{"compound": "oxygen vacancy complexed with hydrogen in the vicinity of the interface of amorphous Al2O3 with bixbyite-type In2O3(001)", "system": "7.3 Å into the bixbyite In2O3 from interface 1", "method": "HISS", "remark": "one site in one model; the passivant doesn't stay bonded at the defect; its depth differs with its charge; the same calculation in HSE06 missed its lab check", "transition level above valence band of bixbyite In2O3 (+3/+1) [eV]": 2.95}